* Al2NP (R3m): HSE06 single-crystal elastic constant C33 302.9 GPa, single-crystal elastic constant C44 52.20 GPa, Hill-averaged Poisson ratio 0.275, empirically estimated Vickers hardness 9.902 GPa, vL (polycrystal) 8.774 km s⁻¹, S-wave velocity of the polycrystalline material 4.891 km s⁻¹
* Ru7Rh2 (P-31m): HSE06 single-crystal elastic constant C33 713.4 GPa, single-crystal elastic constant C44 199.1 GPa, Hill-averaged Poisson ratio 0.224, vL (polycrystal) 7.154 km s⁻¹, S-wave velocity of the polycrystalline material 4.266 km s⁻¹, ΘD (elastic) 593.4 K
* LaNi2Al3 (P6/mmm): HSE06 single-crystal elastic constant C33 189.1 GPa, single-crystal elastic constant C44 68.32 GPa, Hill-averaged Poisson ratio 0.257, vL (polycrystal) 5.891 km s⁻¹, S-wave velocity of the polycrystalline material 3.368 km s⁻¹, ΘD (elastic) 434.8 K
* Hf3SSe5 (P31m): rVV10 single-crystal elastic constant C33 42.18 GPa, single-crystal elastic constant C44 10.81 GPa, highest Γ-point phonon frequency of the simulation cell 276.9 1/cm, Hill-averaged Poisson ratio 0.233
* BaPtGa3 (I4mm): PBEsol single-crystal elastic constant C33 116.7 GPa, single-crystal elastic constant C44 37.47 GPa, direction-averaged Drude plasma frequency 5.029 eV, in-plane Drude plasma frequency 5.478 eV, intraband plasma energy for polarisation parallel to the c axis 3.980 eV, direction-averaged ρλ 13.10 10⁻¹⁶ Ω m²
* WGa2 (R-3m): PBEsol single-crystal elastic constant C33 196.0 GPa, single-crystal elastic constant C44 93.40 GPa, Hill-averaged Poisson ratio 0.359, vL (polycrystal) 4.396 km s⁻¹, S-wave velocity of the polycrystalline material 2.063 km s⁻¹, ΘD (elastic) 272.4 K
* CaBi2SnO6 (R3): PBEsol single-crystal elastic constant C33 110.4 GPa, single-crystal elastic constant C44 39.24 GPa, Hill-averaged Poisson ratio 0.340, vL (polycrystal) 4.240 km s⁻¹, S-wave velocity of the polycrystalline material 2.087 km s⁻¹, ΘD (elastic) 285.2 K
* Hf3RuCd2 (P4/mmm): PBEsol single-crystal elastic constant C33 141.6 GPa, single-crystal elastic constant C44 67.36 GPa, Hill-averaged Poisson ratio 0.334, vL (polycrystal) 3.937 km s⁻¹, S-wave velocity of the polycrystalline material 1.966 km s⁻¹, ΘD (elastic) 245.4 K
* Ti4ZrCu (P4/mmm): PBEsol single-crystal elastic constant C33 144.2 GPa, single-crystal elastic constant C44 63.27 GPa, direction-averaged Drude plasma frequency 3.520 eV, in-plane Drude plasma frequency 3.651 eV, intraband plasma energy for polarisation parallel to the c axis 3.243 eV, direction-averaged ρλ 13.08 10⁻¹⁶ Ω m²
* Hf2GaAl3 (R-3m): PBEsol single-crystal elastic constant C33 251.5 GPa, single-crystal elastic constant C44 97.77 GPa, Hill-averaged Poisson ratio 0.196, vL (polycrystal) 5.484 km s⁻¹, S-wave velocity of the polycrystalline material 3.372 km s⁻¹, ΘD (elastic) 433.4 K
* HfMoInN (P-3m1): PBEsol single-crystal elastic constant C33 268.9 GPa, single-crystal elastic constant C44 98.46 GPa, Hill-averaged Poisson ratio 0.322, vL (polycrystal) 4.864 km s⁻¹, S-wave velocity of the polycrystalline material 2.492 km s⁻¹, ΘD (elastic) 333.8 K
* MgYCu2Si2 (P-3m1): PBEsol single-crystal elastic constant C33 130.9 GPa, single-crystal elastic constant C44 63.99 GPa, direction-averaged Drude plasma frequency 4.916 eV, in-plane Drude plasma frequency 4.698 eV, intraband plasma energy for polarisation parallel to the c axis 5.326 eV, direction-averaged ρλ 13.88 10⁻¹⁶ Ω m²
* Zr2PdCu3In2 (P-4m2): PBEsol single-crystal elastic constant C33 172.3 GPa, single-crystal elastic constant C44 82.29 GPa, Hill-averaged Poisson ratio 0.342, vL (polycrystal) 4.779 km s⁻¹, S-wave velocity of the polycrystalline material 2.345 km s⁻¹, ΘD (elastic) 308.9 K
* FrRuCl6 (R-3): r²SCAN (remark: not the ground state) single-crystal elastic constant C33 26.83 GPa, single-crystal elastic constant C44 3.00 GPa, highest Γ-point phonon frequency of the simulation cell 347.2 1/cm, highest spin magnetic moment among all atomic sites 1.913 μ_B, Hill-averaged Poisson ratio 0.306, vL (polycrystal) 2.119 km s⁻¹
* CaLaPd2As2 (P-3m1): HSE06 single-crystal elastic constant C33 105.9 GPa, single-crystal elastic constant C44 33.15 GPa, Hill-averaged Poisson ratio 0.315, vL (polycrystal) 4.368 km s⁻¹, S-wave velocity of the polycrystalline material 2.271 km s⁻¹, ΘD (elastic) 270.7 K
* Ta2W5 (R-3m): PBEsol single-crystal elastic constant C33 430.0 GPa, single-crystal elastic constant C44 137.5 GPa, Hill-averaged Poisson ratio 0.309, vL (polycrystal) 4.940 km s⁻¹, S-wave velocity of the polycrystalline material 2.597 km s⁻¹, ΘD (elastic) 342.2 K
* Ti8Fe3Ni (P422): r²SCAN single-crystal elastic constant C33 270.8 GPa, single-crystal elastic constant C44 31.86 GPa, Hill-averaged Poisson ratio 0.425
* ZnNb2B6 (P6/mmm): HSE06 single-crystal elastic constant C33 467.2 GPa, single-crystal elastic constant C44 174.3 GPa, Hill-averaged Poisson ratio 0.202, vL (polycrystal) 9.070 km s⁻¹, S-wave velocity of the polycrystalline material 5.543 km s⁻¹, ΘD (elastic) 874.4 K
* Ba2RuRhGe2 (P-4m2): vdW-DF-C09 single-crystal elastic constant C33 35.06 GPa, single-crystal elastic constant C44 12.74 GPa, Hill-averaged Poisson ratio 0.251, vL (polycrystal) 3.284 km s⁻¹, S-wave velocity of the polycrystalline material 1.893 km s⁻¹, ΘD (elastic) 215.0 K
* PdNiAgIn2 (P3m1): PBEsol single-crystal elastic constant C33 207.0 GPa, single-crystal elastic constant C44 30.77 GPa, direction-averaged Drude plasma frequency 6.201 eV, in-plane Drude plasma frequency 6.556 eV, intraband plasma energy for polarisation parallel to the c axis 5.422 eV, direction-averaged ρλ 9.404 10⁻¹⁶ Ω m²
* In2Al2AsP3 (P-4m2): r²SCAN single-crystal elastic constant C33 111.3 GPa, single-crystal elastic constant C44 53.16 GPa, Hill-averaged Poisson ratio 0.271, empirically estimated Vickers hardness 6.177 GPa, vL (polycrystal) 5.727 km s⁻¹, S-wave velocity of the polycrystalline material 3.209 km s⁻¹
* BaAlSnH (P3m1): PBEsol single-crystal elastic constant C33 49.31 GPa, single-crystal elastic constant C44 36.02 GPa, Hill-averaged Poisson ratio 0.190, vL (polycrystal) 4.184 km s⁻¹, S-wave velocity of the polycrystalline material 2.588 km s⁻¹, ΘD (elastic) 297.1 K
* MgMoN2 (P63/mmc), under an applied pressure of 3 GPa: r²SCAN single-crystal elastic constant C33 576.2 GPa, single-crystal elastic constant C44 192.8 GPa, Hill-averaged Poisson ratio 0.199, vL (polycrystal) 9.320 km s⁻¹, S-wave velocity of the polycrystalline material 5.715 km s⁻¹, ΘD (elastic) 885.4 K
* Y4ScAl5 (P4/mmm): PBEsol single-crystal elastic constant C33 86.29 GPa, single-crystal elastic constant C44 72.99 GPa, Hill-averaged Poisson ratio 0.266, vL (polycrystal) 5.428 km s⁻¹, S-wave velocity of the polycrystalline material 3.065 km s⁻¹, ΘD (elastic) 363.1 K